First-principles data

When orthorhombic Ga6MnOs6 [Immm, orthorhombic] is calculated with PBEsol (remark: doubtful: it relaxed to a cell whose proportions differ from the given one's by over 8%), the magnetic moment is 0.31 Bohr magnetons per atom.

When tetragonal FeO4Rh [I41md, tetragonal] is calculated with LDA, the magnetic moment is 0.00 Bohr magnetons per atom.

We ran r2SCAN+SOC on tetragonal Al3FeIr4 [P4/mmm, tetragonal] and found that its magnetic moment is 0.56 Bohr magnetons per atom.

We ran r²SCAN on triclinic MnPd4 [P-1, triclinic] and found that its magnetic moment is 0.00 Bohr magnetons per atom.

When tetragonal Co2Ta [I4/mmm, tetragonal] is calculated with PBEsol, the magnetic moment is 0.55 Bohr magnetons per atom.

When tetragonal Pd5TeV [P4/mmm, tetragonal] (+0.75% uniaxial strain along [001]) is calculated with PBEsol, the magnetic moment is 0.00 Bohr magnetons per atom.

We ran HSE06 on hexagonal CuSnU [P63/mmc, hexagonal] and found that its magnetic moment is 0.94 Bohr magnetons per atom.

When NbNiPt [Pma2] is calculated with r²SCAN, the magnetic moment is 0.36 Bohr magnetons per atom.

We ran PBEsol on ErP [Fm-3m] (+2.4% biaxial strain in the (110) plane) (remark: not the ground state) and found that its magnetic moment is 1.39 Bohr magnetons per atom.

We ran rVV10 on monoclinic Cl6MgMn2 [C2/m, monoclinic] (remark: not the ground state) and found that its magnetic moment is 1.11 Bohr magnetons per atom.

We ran MS0 on tetragonal Al4CoNi2Pt [P4mm, tetragonal] and found that its magnetic moment is 0.10 Bohr magnetons per atom.

When rhombohedral AgCo3Ru [R3m, rhombohedral] (at 8 GPa) is calculated with r²SCAN, the magnetic moment is 1.29 Bohr magnetons per atom.